Calculations on a Hg atom occupying a Cu lattice site (Hg_Cu) (site 1 of 2) in tetragonal Cu3PTe4 [I-42m, tetragonal] (substituted fraction x = 1/12) with r2SCAN yield an energy of substitution of 0.38 eV.

With PBEsol, we obtain for a Nb atom occupying a Ti lattice site (Nb_Ti) in tetragonal TiO2 [I4/m, tetragonal] (substituted fraction x = 1/12) an energy of substitution of 1.03 eV.

With PBE+D3(BJ), we obtain for a Pb atom occupying a Bi lattice site (Pb_Bi) (next to 4 Se and 2 Te) in triclinic BiSbSeTe2 [P1, triclinic] (substituted fraction x = 1/6) an energy of substitution of 0.05 eV.

Calculations on a Cr atom occupying a Ni lattice site (Cr_Ni) in cubic NiTe2 [Pa-3, cubic] (substituted fraction x = 1/8) with r2SCAN (remark: doubtful) yield an energy of substitution of -0.02 eV.

Calculations on a Ta atom occupying a W lattice site (Ta_W) (next to 5 S and 1 Te) in monoclinic ordered WS1.25Te0.75 [Cm, monoclinic] (substituted fraction x = 1/8) with LDA (remark: doubtful: it includes the strain energy of another functional's geometry) yield an energy of substitution of -0.90 eV.

Calculations on O substituting for N (next to 6 Sc) in Sc5AlN6 [C2/m] (1 in 12) with LDA (remark: doubtful: it includes the strain energy of another functional's geometry) yield an energy of substitution of -2.95 eV.

With WC, we obtain for a B atom occupying a C lattice site (B_C) in triclinic Si7C [P-1, triclinic] (substituted fraction x = 1/4) (remark: doubtful: it includes the strain energy of another functional's geometry) an energy of substitution of -0.77 eV.

With PBEsol, we obtain for a Ge atom occupying a Sn lattice site (Ge_Sn) in LiNbO3-type SnMnO3 (substituted fraction x = 1/8) an energy of substitution of 0.34 eV.

With SevenNet-l3i5 (machine-learned potential), we obtain for a Se atom occupying a Cl lattice site (Se_Cl) in tetragonal PtK2Cl4 [P4/mmm, tetragonal] (substituted fraction x = 1/16) an energy of substitution of 1.81 eV.

Calculations on Fe substituting for Mn in MnB2 [P6/mmm] (1 in 8) with PBEsol yield an energy of substitution of 0.72 eV.

With r²SCAN+rVV10, we obtain for a Ta atom occupying a Nb lattice site (Ta_Nb) in trigonal NbWSe2Te2 [P3m1, trigonal] (substituted fraction x = 1/4) (remark: doubtful: it includes the strain energy of another functional's geometry) an energy of substitution of 0.19 eV.

With PBE, we obtain for an In atom occupying a Zn lattice site (In_Zn) (6-fold site) in hexagonal Sn3Zn2O8 [P6_3mc, hexagonal] (substituted fraction x = 1/4) an energy of substitution of 0.09 eV.

With PBE, we obtain for a Ni atom occupying a Fe lattice site (Ni_Fe) in tetragonal FeLiP [P4/nmm, tetragonal] (substituted fraction x = 1/8) (remark: doubtful: it includes the strain energy of another functional's geometry) an energy of substitution of -0.30 eV.

Calculations on a Mn atom occupying a Ti lattice site (Mn_Ti) in monoclinic Au4Ti [C2/m, monoclinic] (substituted fraction x = 1/6) with PET-OMat-S (machine-learned potential) yield an energy of substitution of 0.98 eV.

Calculations on Ga substituting for Al (next to 1 As and 3 P) in Al2PAs [R3m] (1 in 14) with PBE+D3 yield an energy of substitution of 0.38 eV.

With r²SCAN+rVV10, we obtain for Sb substituting for S (site 1 of 3) in TaMoS3Se [P3m1] (1 in 12) (remark: doubtful: it includes the strain energy of another functional's geometry) an energy of substitution of 2.74 eV.

With PBEsol, we obtain for a N atom occupying a C lattice site (N_C) (site 2 of 3) in monoclinic SnGe2C3 [Cc, monoclinic] (substituted fraction x = 1/18) (remark: doubtful) an energy of substitution of -0.28 eV.

Calculations on a Sc atom occupying a Hf lattice site (Sc_Hf) in rhombohedral HfCaAs2 [R-3m, rhombohedral] (biaxially strained by -0.5% in the (0001) plane ({111} in cubic notation), substituted fraction 1/7) with PBE (remark: doubtful: it includes the strain energy of another functional's geometry) yield an energy of substitution of -0.22 eV.

With PBEsol+D3, we obtain for Si substituting for Ga in InGaO3 [R3c] (1 in 8) (remark: doubtful: it includes the strain energy of another functional's geometry) an energy of substitution of -0.89 eV.

Calculations on In substituting for Cd in CdAs2 [I4122] (1 in 8) with SCAN (remark: doubtful: it includes the strain energy of another functional's geometry) yield an energy of substitution of 0.31 eV.

With PET-OMat-S (machine-learned potential), we obtain for P substituting for S in rhombohedral Cr2S3 [R-3] (1 in 18) an energy of substitution of 1.21 eV.

Calculations on Zn substituting for Al in IrCuAl4 [I422] (1 in 16) with r2SCAN yield an energy of substitution of 0.57 eV.

With revTPSS, we obtain for Sn substituting for B (site 1 of 2) in BN [P-6m2] (1 in 18) (remark: doubtful: it includes the strain energy of another functional's geometry) an energy of substitution of 6.17 eV.

With PET-OMAD-S (machine-learned potential), we obtain for a Nb atom occupying a Ta lattice site (Nb_Ta) in orthorhombic Al6TaTi [Cmmm, orthorhombic] (substituted fraction x = 1/4) an energy of substitution of -0.38 eV.

With PBEsol, we obtain for Bi substituting for Ge in WGe2 [I4/mmm] (1 in 18) an energy of substitution of 2.55 eV.

With LDA, we obtain for a Sc atom occupying a Ta lattice site (Sc_Ta) in trigonal MoTaS2Se2 [P3m1, trigonal] (substituted fraction x = 1/4) (remark: doubtful: it includes the strain energy of another functional's geometry) an energy of substitution of -0.57 eV.

Calculations on a Sb atom occupying a Se lattice site (Sb_Se) in marcasite-type FeSe2 (substituted fraction x = 1/16) with PBEsol yield an energy of substitution of 0.97 eV.

With PBEsol, we obtain for a P atom occupying a S lattice site (P_S) (next to 3 Cd and 1 Mg) in monoclinic Cd2MgS2Se [Cm, monoclinic] ((11-20) biaxial strain ε∥ = -2.4% (ordered-cell indexing), 1 of 8 sublattice sites) an energy of substitution of 2.54 eV.

With PW91, we obtain for a Pb atom occupying a Zr lattice site (Pb_Zr) (site 1 of 2) in tetragonal ordered Zr0.75Ti0.25N [P4/mmm, tetragonal] (1-in-12 doping, with +0.75% equibiaxial strain parallel to (001)) (remark: doubtful: it includes the strain energy of another functional's geometry) an energy of substitution of 7.27 eV.

With PET-OMat-S (machine-learned potential), we obtain for a B atom occupying a N lattice site (B_N) (next to 5 Hf and 1 V) in orthorhombic VHf3N4 [Cmmm, orthorhombic] (substituted fraction x = 1/16) an energy of substitution of 2.22 eV.

Calculations on a Cl atom occupying a S lattice site (Cl_S) in cubic CuS2 [Pa-3, cubic] (substituted fraction x = 1/16) with MS2 (remark: doubtful: it includes the strain energy of another functional's geometry) yield an energy of substitution of 0.57 eV.

Calculations on V substituting for W in Mo2WS5Se [P3m1] (1 in 4) with PBE+D3(BJ) yield an energy of substitution of -0.22 eV.